PBEsol (partly with r2SCAN force constants) + T-matrix and Boltzmann transport predicts that a substitutional Ta impurity at the C site (Ta(C)) in 4H-SiC (4H structure, tantalum relaxes away from the quasi-cubic carbon site, net charge +1, 1 × 10^20 defects/cm^3, ignoring scattering by free carriers, mean over all directions) (remark: the same calculation in r2SCAN missed its lab check on dopants that give free carriers; the defect's scattering is probably a little low; from a small supercell, whose images affect the defect strongly) has a kL (T = 200 K) of 130 W/(m·K), a kL (T = 400 K) of 78.2 W/(m·K) and a kL (T = 600 K) of 60.1 W/(m·K).